DFT results

At the rev-vdW-DF2 level, the band of the O-H stretch of OH bonded to Hf and Si (one mode per cell) at the reacting site before the step Hf-O-H* + InMe3 → Hf-O-InMe2* + CH4 (earlier: HfCl4 binds at O-H and loses Cl as HCl, then H2O replaces the grafted group's Cl with OH, releasing HCl (three times)) on OH-terminated α-cristobalite SiO2(101) with 4.9 single Si-OH groups per nm² (1.6 nm² supercell) shows a mean bond distance of the stretching bonds of 0.979 Å.